Computed values

r2SCAN+rVV10//rev-vdW-DF2 gives N2 adsorbed on Rh(111) precovered with 1.3 hfac per nm² (1.57 nm² cell, hfac: hexafluoroacetylacetonate) (remark: the same calculation in rev-vdW-DF2 missed its lab check on clean surfaces; the slab's lower magnetic state isn't used) a surface binding energy of the adsorbate, Eb (negative if bound) of -0.83 eV.
RPBE//rev-vdW-DF2 gives Ru(cod)(CO)3 adsorbed on Ru(0001) precovered with 1.3 cod per nm² (1.59 nm² cell, cod: 1,5-cyclooctadiene) (remark: the same calculation in rev-vdW-DF2 missed its lab check on clean surfaces; an adsorbed state may be short-lived) a surface binding energy of the adsorbate, Eb (negative if bound) of -1.00 eV.